First-principles data

Crystal & Case & Method & Remark & Result \\
\hline
clean TiN(100) surface & tris(methylcyclopentadienyl)yttrium adsorbed, surface cell area 1.16 nm² & r2SCAN+rVV10 & not checked against measurements & adsorption energy for molecular (undissociated) adsorption, negative if favorable -1.13 eV \\
bare W(110) & reaction Mo(C6H6)2 → C12H11Mo* + H* (by C-H scission) at a full inhibitor layer of butanethiol (bound by BuSH → C4H9S* + ½ H2; 6.1 per nm²), less one molecule per cell,, 1.48 nm² cell, gas at 10 Pa & transition-state theory on optB88-vdW//r2SCAN+rVV10 & not checked against measurements; a structure isn't fully relaxed; from a constrained structure, not a true saddle; the inhibitors move aside, over an unknown barrier; the reference layer relaxed to a lower form; the top may be a constrained point on the way into the layer; with estimated vibrations & lg of the reactive collision probability at the surface at 250 °C -17.3 \\
a-HfO$_2$ slab with 6.7 surface OH per nm² & reaction O-H* + Hf(NMe2)4 → O-Hf(NMe2)3* + HNMe2 (Hf(NMe2)4 = tetrakis(dimethylamido)hafnium) at a full inhibitor layer of isopropanol (bound by iPrOH + OH* → C3H7O* + H2O; 5.0 per nm²), less one molecule per cell,, 1.19 nm² slab cell, gas phase at 10 Pa & transition-state theory on ωB97M-V//r2SCAN+rVV10 & not checked against measurements; one patch of a glass that a learned potential made; with estimated vibrations & log10(r$_{net}$ / s⁻¹) per site at 150 °C, competing reactions neglected -24.8; log10(r$_{net}$ / s⁻¹) per site at 250 °C, competing reactions neglected -21.1; log10(r$_{net}$ / s⁻¹) per site at 350 °C, competing reactions neglected -18.6 \\
α-cristobalite SiO$_2$(101) surface with a single-silanol density of 4.9 nm⁻² & tricarbonyl(trimethylenemethane)ruthenium adsorbed on a full inhibitor layer of (dimethylamino)trimethylsilane (bound by SiMe3(NMe2) + H* → SiC3H9* + C2H7N; 2.5 per nm²), surface cell area 1.63 nm² & HSE06-D3(BJ)//r2SCAN+rVV10 & not checked against measurements & adsorption energy for molecular (undissociated) adsorption, negative if favorable -0.51 eV \\
bare Cu(111) & reaction [C2H3O2]* + Hf(OiPr)4 → OiPr* + [C2H3O2]Hf(OiPr)3* (Hf(OiPr)4 = tetraisopropoxohafnium) at a full inhibitor layer of acetic acid (bound by AcOH → C2H3O2* + ½ H2; 6.7 per nm²), 1.48 nm² cell & r2SCAN+rVV10 & - & q$_{Bader}$ of the reacting Cu atom at the transition state 0.33 e; q$_{Bader}$ of the reacting Hf atom at the transition state 2.66 e \\
a-Si$_3$N$_4$ slab terminated by NH$_2$ (4.3 nm⁻²) and NH (4.3 nm⁻²) & tricarbonyl(trimethylenemethane)ruthenium adsorbed on a full inhibitor layer of phenol (bound by phenol → C6H5O* + H*; 1.7 per nm²), 1.16 nm² slab cell, gas phase at 10 Pa & transition-state theory on ωB97M-V//r2SCAN+rVV10 & not checked against measurements; one patch of a glass that a learned potential made; the slab has a lower form; with estimated vibrations & lg θ$_{eq}$ for molecular adsorption at 250 °C, with no reactions considered -6.3 \\
amorphous Al2O3 with 7.2 OH per nm² & reaction SiMe2Cl2 → SiMe2Cl* + Cl* (with one of the surface's OH pulled off it and onto the Si in the product's settled form, so that the unit has no bond to the surface; SiMe2Cl2 = dichlorodimethylsilane), 1.11 nm² cell, gas at 10 Pa & transition-state theory on ωB97M-V//r2SCAN+rVV10 & r2SCAN+rVV10 missed its lab check on sticking probabilities; a lower path may exist; a product has no bond to the surface, and might desorb; one patch of a glass that a learned potential made; the product can fall back, so it assumes a further step that takes 1 s; the slab has a lower form; with estimated vibrations & log10(r$_{net}$ / s⁻¹) per site at 150 °C, competing reactions neglected -4.9; log10(r$_{net}$ / s⁻¹) per site at 250 °C, competing reactions neglected -4.1; log10(r$_{net}$ / s⁻¹) per site at 350 °C, competing reactions neglected -3.6; log10(r$_{net}$ / s⁻¹) per site at 450 °C, competing reactions neglected -4.0 \\
(0001) surface of wurtzite CoO bearing 5.7 bridging OH groups per square nanometre, representing cobalt native oxide & reaction Ru(tmm)(CO)3 → Ru(tmm)(CO)2* + CO (Ru(tmm)(CO)3 = tricarbonyl(trimethylenemethane)ruthenium) at a full inhibitor layer of 3-hexyne (bound by hexyne + H* → C6H11*; 2.8 per nm²), 1.40 nm² slab cell, gas phase at 10 Pa & transition-state theory on optB88-vdW//r2SCAN+rVV10 & not checked against measurements; from a constrained structure, not a true saddle; this method nearly closes the oxide's gap; with estimated vibrations & decadic logarithm of the rate coefficient in s⁻¹ for reaction out of the adsorbed state at 250 °C -26.0 \\